DFT (PBEsol) run on rhombohedral Ti₃CrN₄ in R3̄m, no. 166, Va_{Ti}⁰ (site 2 of 2), 32-atom supercell finished: mean density of states in a window of roughly ±0.4 eV centred on E_F = 0.426 states/eV per atom, spin polarization around the Fermi energy = 14.43 %, net spin magnetic moment per cell = 8.152 μ_B, max. atomic spin moment m_s = 1.974 μ_B